SCAN run on Zr₃Zn (space group Pm3̄m) (remark: doubtful) finished: mean Fermi velocity ⟨vF⟩ = 2.774 10⁵ m/s
PET-OMAD-S (machine-learned potential) run on ZrAuAl (space group F-43m) finished: bulk modulus K = 131 GPa